DFT results

| Compound | Symmetry | Functional | Magnetic moment [μB per atom] |
|---|---|---|---|
| Co12Ag3Pd | P-6m2, No. 187 | r2SCAN | 1.36 |